First-principles data

With rev-vdW-DF2, we obtain for the step H₂* + O* → OH* + H* on the (111) facet of Mo a d(H–H) at the saddle point for the bond being cleaved of 0.98 Å, a length of the forming H-O bond in the transition state of 1.30 Å, a TS imaginary mode frequency with a frozen slab (absolute value) of 1069 1/cm, a net atomic Bader charges summed over the adsorbate in the transition state of -1.08 e and a ZPE difference between transition state and initial state of -0.04 eV.
With optB88-vdW//rev-vdW-DF2, we obtain for RuH* + H* → Ru* + H₂* on Ru(0001) (remark: the same calculation in rev-vdW-DF2 missed its lab check) a ΔE‡ from the separately adsorbed reactants of 0.59 eV.
Calculations on an isolated system of one neutral cobalt atom and one neutral bismuth atom (lowest electronic state found, head-on collision, vs. center-of-mass energy) with scalar-relativistic ωB97M-V (remark: not checked against measurements; lacks spin-orbit coupling, which matters here) yield a minimum internuclear distance at a collision energy of 1 eV of 1.986 Å, a minimum internuclear distance at a collision energy of 3 eV of 1.866 Å, a minimum internuclear distance at a collision energy of 10 eV of 1.663 Å, a minimum internuclear distance at a collision energy of 30 eV of 1.429 Å, a minimum internuclear distance at a collision energy of 100 eV of 1.151 Å and a minimum internuclear distance at a collision energy of 300 eV of 0.906 Å.
Calculations on gaseous In(SiH3) (name: (silyl)indium) with ωB97M-V//ωB97X-D3(BJ) yield a root-mean-square (RMS) radius of the orbital from which the electron is removed in vertical ionization of 2.2 Å.
Calculations on S_W in freestanding 1L WS₂ (2H phase, biaxial strain ε = +2%) with r²SCAN+rVV10 (remark: such values missed their lab check) yield a donor level (+1/0) above Ev of -0.19 eV, a donor level (+1/0) below Ec of 1.66 eV, a position of the +1/0 defect transition level relative to E_vac of -6.00 eV, an acceptor level (0/−1) above Ev of 1.31 eV, an acceptor level (0/−1) below Ec of 0.16 eV and a position of the 0/-1 defect transition level relative to E_vac of -4.51 eV.
Calculations on Pd segregant at the Ta-terminated Cu(111)/WC-type TaN(0001) coincidence interface (Cu replaced by a solute atom 1.1 Å from the interface, coverage one solute per 0.66 nm², 4 and 3 surface cells matched, relative rotation 30°, TaN strained -0.6% and -0.6%) with r²SCAN (remark: not checked against measurements; an idealized interface, with no sites tried inside the TaN) yield an energy change on moving the solute from a substitutional site in bulk Cu to the segregation site of 0.18 eV.
Calculations on the gas-phase dissociation Mo(cod)(CO) → Mo(CO) + cod (cod: 1,5-cyclooctadiene) with PBE0-D3(BJ)//ωB97X-D3(BJ) (remark: not checked against measurements) yield a bond strength (BDE, 0 K) of 2.79 eV.
Calculations on gas-phase dissociative attachment (e + IrH(PF₃)₃ → PF₃ + IrH(PF₃)₂⁻) with r²SCAN-D4//ωB97X-D3(BJ) (remark: not checked against measurements) yield a thermochemical reaction threshold ΔE(0 K) of 0.07 eV.
With harmonic transition-state theory on optB88-vdW//rev-vdW-DF2, we obtain for the reaction CH3CNCH2* → CH2CNCH2* + H* on Al/Rh-terminated RhAl(110) (remark: the same calculation in rev-vdW-DF2 missed its lab check on barriers) a log10(kf/s⁻¹) at 200 °C of 6.4, a log10(kf/s⁻¹) at 300 °C of 7.5, a log10(kf/s⁻¹) at 400 °C of 8.3 and a base-10 logarithm of the per-site reverse rate constant in s⁻¹ at 300 °C and unit coverages of 5.9.
With ωB97M-V//ωB97X-D3(BJ), we obtain for gaseous FeBr(CO)2 (name: bromodicarbonyliron) (remark: a ground state's spin is unsure) an energy change of the cation on relaxation from the neutral geometry of -0.49 eV.
With rev-vdW-DF2 with HSE06 band edges, we obtain for substitutional antimony on the germanium site in tetragonal ordered Ge₀.₂₅Si₀.₇₅ in No. 115 (atomically ordered alloy, each species in equilibrium with its pure elemental phase) (remark: not checked against measurements) a formation energy ΔEf with the Fermi level at the center of the bandgap of 0.80 eV and an energetically most favorable charge state, Fermi level halfway between VBM and CBM of 1 e.
Calculations on the reaction Ru(acac)2(CO)2 → C12H13O6Ru* + H* (by C-H scission; Ru(acac)2(CO)2 = bis(acetylacetonato)dicarbonylruthenium) on W (110), bare (1.48 nm² surface unit cell) with RPBE//r²SCAN+rVV10 (remark: r2SCAN+rVV10 missed its lab check on barriers; a lower path may exist; crowded by its periodic images; the adsorbed molecule has a nearly broken bond) yield an energy barrier with respect to the adsorbed state of 1.06 eV.
Calculations on CH3CH2CH2 adsorbed on Ni/Si-terminated NiSi(010) (axes b < a < c) with optB88-vdW//rev-vdW-DF2 (remark: the same calculation in rev-vdW-DF2 missed its lab check) yield a formation energy relative to CH₄(g) and H₂(g) of 0.87 eV.
Calculations on the reaction Pt(CH3)2(CO)2(g) + SiH3N(CH3)2(g) → PtSi(s) + CH3NCH2(g) + 2 CO(g) + 2 H2(g) + 2 CH3(g) with rev-vdW-DF2 (remark: this method missed its lab check, putting depositions too far uphill) yield an electronic reaction energy ΔEr of 4.12 eV, a ΔrG at 200 °C, pi = 1 bar for every gas of 0.44 eV, a ΔrG at 300 °C, pi = 1 bar for every gas of -0.22 eV and a ΔrG at 400 °C, pi = 1 bar for every gas of -0.87 eV.
Calculations on the reaction Si-OH + HF → Si-F + H2O of one molecule with one Si-OH bond in amorphous SiO₂ containing one OH for every six silicon atoms (simulated as Si₃₆O₇₅H₆) (at one 1.61 Å bond picked as typical, with the attacked Si bonded to 4 O, and the leaving O to 1 H and 1 Si at an angle of 124° to the bond, at the transition state) with r²SCAN+rVV10 (remark: the glass is a bond-switching model; the highest of 2 saddles) yield a QTAIM charge of the attacked Si center of 3.27 e, a Bader charge on the leaving O atom of -1.41 e, a partial charge (Bader) on the molecule's F of -0.81 e and a Bader charge on the transferred H atom of 0.69 e.
With PBE0-D3(BJ)/SMD//B3LYP-D4, we obtain for the breaking of the Si-O bond in a cluster model of SiO₂, Si(OH)₃-OSi(OH)₃, on reaction with HF in the aqueous phase (3 added explicit waters, c(etchant) = 1 mol/L, along the associative path) (remark: this method missed its lab check) a Gibbs free energy of the reactant complex relative to the separated reactants at 25 °C of 8.8 kJ/mol, a G(TS1) − G(separated reactants) for Si–F formation at 25 °C of 54.5 kJ/mol, a ΔG for forming the first intermediate, an adduct, from the separate reactants at 25 °C of 32.5 kJ/mol, a Gibbs free energy of the second transition state (H transfer) relative to the separated reactants at 25 °C of 33.4 kJ/mol, a ΔG of the second intermediate vs. separated reactants (adduct, 25 °C) of 33.1 kJ/mol and a TS3 free energy vs. free reactants (Si-O bond rupture, 25 °C) of 40.3 kJ/mol.
Calculations on the aqueous cleavage of the B-O bond of B(OH)2-OPO(OH)2 (a cluster model of borophosphosilicate glass) by OH⁻ (3 further explicit waters, etchant at 1 mol/L, associative path) with ωB97M-V/SMD//B3LYP-D4 (remark: this method missed its lab check) yield a relative electronic energy of the pre-reactive complex (separated reactants set to zero) of -163.6 kJ/mol, a TS1 electronic energy relative to the free reactants (B-O bond forms) of -145.3 kJ/mol, a ΔE_elec of the first intermediate (adduct) vs. separated reactants of -152.7 kJ/mol, a TS2 electronic energy (H transfer, vs. free reactants) of -146.0 kJ/mol, a ΔEel(separated reactants → adduct IM2) of -156.4 kJ/mol and a relative electronic energy of TS3 (B-O scission, separated reactants set to zero) of -141.4 kJ/mol.
Calculations on a Zn atom (bonded to 4 O; 2.12 Å from the defect) at an O vacancy holding two H (charge +2; as one H on metal and a hydroxyl; the missing O was bonded to 2 In and 1 Zn; nearest metals In at 2.1 Å, Zn at 2.1 Å, In at 2.2 Å, Ga at 2.9 Å and Zn at 3.4 Å) in amorphous InGaZnO₄ generated with a cooling rate of 3 K/ps with r²SCAN (remark: not checked against measurements; a learned potential made the glass; without the cell's charged background, about 0.2 eV higher per unit of positive charge; with the core hole its sign may differ) yield an initial-state zinc 1s core-electron binding energy minus its mean value in the film without defects of 0.57 eV and an initial-state contribution to the Zn 1s binding energy shift, referenced to the same atom with no defect present of 0.67 eV.
Calculations on thermal ALD of RuSi on Ru/Si-terminated CsCl-type RuSi(110) from Ru(Me-amd)2(CO)2, then SiH2Cl2 (doses: 10 Pa for 2 s then 100 Pa for 10 s, with 5 s purges, Me-amd: N,N'-dimethylacetamidinate) with a mean-field microkinetic model on rev-vdW-DF2 (worse than guessing on published processes) (remark: this model missed its lab check; growth from the precursor alone may be false; the model has no sink for the precursor's carbon, so any that stays limits growth; some by-products' volatility is assumed; saturation is unsure, as dense layers rebuild the surface; self-limited growth, off the film's composition, with solid Si3N4 favoured; the precursor alone deposits more if its residues can form a compound) yield a net Ru GPC at 400 °C of 0.37 atoms/nm² and a net Si GPC at 400 °C of 0.56 atoms/nm².
With r²SCAN + Boltzmann transport with a constant mean free path, we obtain for rutile TaO2 in P42/mnm (r2SCAN structure) (remark: this method missed its lab check; the lattice has imaginary phonons at 295 K in one or more functionals; so anisotropic that a polycrystal's value can lie far from the mean) an ordinary Hall coefficient R0 at 295 K in a weak field parallel to a (negative for electron-like carriers) of -2.35 ×10⁻¹⁰ m³/C, a low-field ordinary RH (295 K, H ∥ c) of -3.42 ×10⁻¹⁰ m³/C and an orientationally averaged weak-field ordinary Hall coefficient at 295 K of -2.70 ×10⁻¹⁰ m³/C.
Calculations on interstitial N in Al2Ti in Cmmm (with the a axis shorter than b) with PBEsol (remark: not checked against measurements) yield a formation energy above that of the most favorable N site, at the Al-rich extreme where the formation energy of a native defect falls to zero of 0.00 eV, a formation energy above that of the most favorable N site, at the Ti-rich extreme where the formation energy of a native defect falls to zero of 0.00 eV and a formation energy above that of the most favorable N site, for chemical potentials at the middle of their allowed range of 0.00 eV.
Calculations on an In atom (bonded to 6 O; 3.72 Å from the defect) at interstitial H (charge -1; as H on metal; nearest metals Zn at 1.6 Å, In at 1.9 Å, In at 2.9 Å, Zn at 3.1 Å and In at 3.5 Å) in non-crystalline In-Zn oxide of metal composition In:Zn = 5:1 with LAK on r²SCAN geometries (remark: such values missed their lab check, which had only other elements; a learned potential made the glass; usually not the lowest form at this charge) yield a ¹¹⁵In C_Q of 251 MHz.
Calculations on substitutional tin on the selenium site in cristobalite-like GeSe₂ in No. 122 (chemical potentials referenced to the elemental phases) with HSE06 (remark: not checked against measurements) yield a formation energy ΔEf with the Fermi level at the center of the bandgap of 1.27 eV, an energetically most favorable charge state, Fermi level halfway between VBM and CBM of 0.00 e, a defect formation energy ΔHD,q (q = +2, EF = EV) of -0.07 eV, a defect formation energy ΔHD,q (q = 0, EF = EV) of 1.27 eV and a defect formation energy ΔHD,q (q = -2, EF = EV) of 4.98 eV.
Calculations on the reaction C3H7O* + H* → iPrOH at a full inhibitor layer of isopropanol (bound by iPrOH + OH* → C3H7O* + H2O; 3.6 per nm²) on amorphous Al₂O₃ with 7.2 OH/nm² (1.11 nm² surface unit cell) with transition-state theory on ωB97M-V//r²SCAN+rVV10 (remark: r2SCAN+rVV10 missed its lab check on layers' densities and losses; one patch of a glass that a learned potential made; the slab has a lower form) yield a forward activation energy from the Arrhenius equation at 250 °C of 0.78 eV, a log10 of the forward rate constant in s⁻¹ at 250 °C of 5.1, a log10 of the backward rate constant (s⁻¹) at 250 °C of 8.7, an Ea for desorption of the gaseous product (Arrhenius, 250 °C) of 0.91 eV and a log10(k_des/s⁻¹) of the gaseous product at 250 °C of 8.8.